Computed values

Compound	Symmetry	System	Functional	Remark	Result
an isolated pair of neutral Sc and Ba atoms	-	lowest electronic state found, head-on collision, by centre-of-mass energy	scalar-relativistic Hartree-Fock	not checked against measurements	distance of closest approach (at 3 eV) 2.355 Å; distance of closest approach (at 10 eV) 1.891 Å; distance of closest approach (at 30 eV) 1.538 Å; distance of closest approach (at 100 eV) 1.174 Å; distance of closest approach (at 300 eV) 0.886 Å; distance of closest approach (at 1000 eV) 0.614 Å
Ga2PtLi	Fm-3m	DFT-r2SCAN optimised crystal structure	LAK	-	mean Fermi velocity 11.6 ×10⁵ m/s
one Cu adatom on Si(111):H (one H on each surface Si)	-	-	transition-state theory on rev-vdW-DF2 with r²SCAN+rVV10's prefactor	the same calculation in r2SCAN+rVV10 missed its lab check on barriers; the adatom is metastable, as it's lower once it enters or rearranges the surface; only a scale, as the barrier is under 3 kT	rate per path of hopping in the easiest direction (25 °C) 2.2e+11 s⁻¹; rate per path of hopping in the easiest direction (100 °C) 3.7e+11 s⁻¹; rate per path of hopping in the easiest direction (250 °C) 6.6e+11 s⁻¹; rate per path of hopping in the easiest direction (400 °C) 9.1e+11 s⁻¹
SiO2 on the {0001} faces of 4H-SiC	-	Si atom (bonded to 2 O at 1.63 to 1.64 Å and 1 C at 1.91 Å; 1.8 Å from the defect's centre; 1.2 Å into the amorphous SiO2 from the interface at the C face (000-1) of 4H-SiC) at an O vacancy (charge -1; spin moment 1 μB; 1.7 Å into the amorphous SiO2 from the interface at the C face (000-1) of 4H-SiC) in a stack	HSE06 ΔSCF	atoms' shifts narrowly missed their lab check; one small model of the interface; the mean of any spin-split line; includes a move of the unpaired electrons, which photoemission may not show; the frozen core made Si's shifts 12% too large in test molecules	core-level Si 2p binding-energy shift (relative to the same atom without the defect) -2.35 eV
free-standing (110) film of 5 cation layers cut from zinc blende (F-43m) GaN	-	hkl relative to a 4.5 Å × 4.5 Å × 4.5 Å cell, unpassivated	one-shot HSE06 on r²SCAN+rVV10 orbitals and geometries	not checked against measurements	surface energy (mean of both faces) 1.94 J/m2; energy relative to the bulk wurtzite (P63mc) phase 712.8 meV per cation; energy of the crystal that it was cut from relative to the bulk wurtzite (P63mc) phase 17.9 meV per cation
amorphous HfO2 with 6.7 OH per nm²	-	reaction O-H* + HfCp(NMe2)3 → O-Hf(C5H5)(NMe2)2* + HNMe2 (HfCp(NMe2)3 = (cyclopentadienyl)tris(dimethylamido)hafnium), 1.19 nm² cell	r²SCAN+rVV10	this method missed its lab check on barriers; a lower path may exist; includes a rearrangement of the surface; one patch of a glass that a learned potential made	activation barrier (from the adsorbed state) 0.02 eV
gas-phase oxidative-addition pathway from CuCl + SiH2Cl2 to CuH(SiHCl2)Cl	-	-	transition-state theory with Eckart tunneling on PBE0-D3(BJ)//ωB97X-D3(BJ)	the same calculation in ωB97M-V missed its lab check on rates; part of the path wasn't followed, so the barrier may be higher; needs a change of spin, so may be far slower; may be far slower at low pressure; a path in another spin may be far faster	log10 of the rate constant in cm³ molecule⁻¹ s⁻¹ (100 °C, triplet path, high-pressure limit) -44.8; log10 of the rate constant in cm³ molecule⁻¹ s⁻¹ (200 °C, triplet path, high-pressure limit) -38.1; log10 of the rate constant in cm³ molecule⁻¹ s⁻¹ (300 °C, triplet path, high-pressure limit) -33.7; log10 of the rate constant in cm³ molecule⁻¹ s⁻¹ (400 °C, triplet path, high-pressure limit) -30.7
gas-phase DEA reaction NiClBr + e⁻ → NiCl + Br⁻	-	-	ωB97M-V//ωB97X-D3(BJ)	not checked against measurements; an electronic state is unsure	thermochemical threshold energy at 0 K -0.13 eV
isolated neutral Ar–Hf atom pair	-	lowest-energy state found, with respect to the isolated atoms	scalar-relativistic CCSD(T)	not checked against measurements	interaction energy (0.45 Å apart) 2441.1 eV; interaction energy (0.5 Å apart) 1743.2 eV; interaction energy (0.6 Å apart) 952.8 eV; interaction energy (0.7 Å apart) 564.3 eV; interaction energy (0.8 Å apart) 347.2 eV; interaction energy (0.9 Å apart) 217.6 eV
Ti-doped t-ZrO2 (P42/nmc, 37.5% Ti on cation sites)	-	relaxed lattice parameters and positions (zero stress), one Zr20Ti12O64 SQS, no configurational averaging	r²SCAN+rVV10	the tetragonal cell is distorted, and is tetragonal only on average	volume per cation site 32.64 Å³
amorphous 2:1:1 indium-gallium-zinc oxide	-	O atom (bonded to 3 In and 1 Zn; 2.79 Å from the defect) at interstitial H (charge -1; as a hydroxyl; nearest metals In at 2.4 Å, In at 2.6 Å, Zn at 2.6 Å, In at 2.6 Å and In at 3.3 Å)	r²SCAN	such values missed their lab check; a learned potential made the glass; it may ionize in a larger cell; metals trap two of the electrons, and in HSE06 such forms are almost never as stable as charge +1	quadrupole coupling C_Q of ¹⁷O 3.96 MHz; field-gradient asymmetry η 0.44
AlTi	P4/mmm	O_i, lowest-energy site, O coordinated by 1 Al and 4 Ti, relative to gas-phase O2	PBEsol on rescaled r²SCAN geometries	not checked against measurements; run without spin, though r2SCAN would give the crystal moments	solution energy (without zero-point energy) -3.73 eV; solution energy (with zero-point energy from r2SCAN) -3.69 eV